- SrRh4BiAs2 (P4/mmm): r2SCAN shear modulus μ 38 GPa, Young's modulus 101 GPa
- Li₅AlS₄ (P2₁/m, monoclinic): PBE shear modulus μ 14 GPa, Young's modulus 37 GPa
- WOCl₃ (P1̄, triclinic): r2SCAN+rVV10 shear modulus μ 14 GPa, Young's modulus 33.9 GPa
- PuNi3-type YIr₃: r2SCAN shear modulus μ 41 GPa, Young's modulus 117 GPa
- KZr₃Te₆ (R3̄, rhombohedral): r2SCAN+rVV10 shear modulus μ 13 GPa, Young's modulus 32 GPa
- WReB₄ (P6̄m2, hexagonal): r2SCAN shear modulus μ 270 GPa, Young's modulus 640 GPa
- double perovskite Sr₂YTaO₆: r2SCAN shear modulus μ 80 GPa, Young's modulus 203 GPa
- TlPbBr₃ (Cmcm, orthorhombic): r2SCAN+rVV10 shear modulus μ 8 GPa, Young's modulus 21 GPa
- Lu3NiPd2In3 (P-62m): r2SCAN shear modulus μ 30 GPa, Young's modulus 81 GPa
- MoFeP₂ (P6₃/mmc, hexagonal): r2SCAN shear modulus μ 132 GPa, Young's modulus 322 GPa
- BaCeO₃ (Pnma, orthorhombic): r2SCAN shear modulus μ 34 GPa, Young's modulus 93 GPa
- Rh₂UO₆ (P3̄1m, trigonal): r2SCAN+U shear modulus μ 74 GPa, Young's modulus 200 GPa